orthorhombic LaInO3 [Pnma] / LAK (remark: doubtful: it includes the strain energy of another functional's geometry) / formation energy -2.93 eV per atom
KLaZr2O6 [No. 121] / DFT (r2SCAN) / formation energy -3.53 eV per atom